Calculations on Na2UTeO7 (space group #40) (T = 300 K) with r²SCAN yield a frequency below which heat is carried (50%) of 47 cm-1 and a frequency below which heat is carried (90%) of 409 cm-1.